At the ωB97M-V//ωB97X-D3(BJ) level, the dissociation of TiF₄(CO)⁻ into TiF₃(CO)⁻ and F in the gas phase (remark: not checked against measurements) shows a dissociation energy at 0 K of 5.30 eV.
According to a collision-limit estimate on CCSD(T)//PBE0-D3(BJ), the gas-phase reaction ZrCl3(NH2) → ZrCl3 + NH2 (remark: not checked against measurements) has a log10 of an upper bound on the high-pressure rate constant in s⁻¹ (200 °C) of -28.5, a log10 of an upper bound on the high-pressure rate constant in s⁻¹ (300 °C) of -20.6 and a log10 of an upper bound on the high-pressure rate constant in s⁻¹ (400 °C) of -15.0.